Simulation summary

rhombohedral MgZnPt2O6 in R3 was studied in B3PW91, where its energy of mixing from MgPtO3 and ZnPtO3 in the R3c structure equals 1.790 meV/atom.